Calculated properties

According to DFT (r2SCAN), Ag2Pt2O7 (Fd-3m) has a max. atomic moment of 0.14 μ_B, a magnetization of 0.09 T, an abs(P(E<sub>F</sub>)) of 68 % and an energy of the lowest non-ferromagnetic order relative to the ferromagnetic state of 20 meV per magnetic atom.
According to DFT (PBE), SbAsO3 (P213) has a magnetic moment of 0.00 Bohr magnetons per atom.
According to r²SCAN+U, PdMoF<sub>7</sub> (Imma) has a magnetic moment of 0.11 Bohr magnetons per atom.
According to DFT (r2SCAN), SrCd<sub>2</sub>In<sub>2</sub> (I4/mmm) has a calculated density of 6.56 g/cm³, a cohesive energy of the solid of 2.13 eV atom⁻¹ and a DOS at the Fermi level of 0.39 per eV per atom.
At the DFT (r2SCAN) level, YPtSn (P-6m2) shows a magnetic moment of 0.00 Bohr magnetons per atom.
According to DFT (PBE), NiBeSi (Pnma) (nonmagnetic calculation) has a modulus of rigidity (G) of 88 GPa and a Young modulus of 225 GPa.
According to hybrid DFT (HSE06), K<sub>2</sub>NiAs<sub>2</sub> (Cmcm) has a theoretical bandgap energy of 0.00 eV.
According to DFT (PBE), LiPbF<sub>3</sub> (Imma) has a mean atomic volume of 12.8 Å^3/atom.